DFT results

- (100) Nb3B2 surface [P4/mbm]: r2SCAN meta-GGA surface energy per unit area 3.30 J/m^2